Calculated properties

formula, space group, system, theory, energy relative to the unstrained structure [meV per atom], mean in-plane stress (negative in compression) [GPa]
RuO4, C2/c, "+2% biaxial strain in the (001) plane, other dimensions held", r2SCAN+D3(BJ), 0.658, 0.683